Calculated properties

orthorhombic Mn-In-Al compound Mn3InAl5 (Amm2, #38)
functional: r2SCAN
volume: 15.8 Å³ per atom

monoclinic gallium aluminum vanadium oxide GaAl2V3O12 (C2, #5)
functional: HSE06
volume: 16.7 Å³ per atom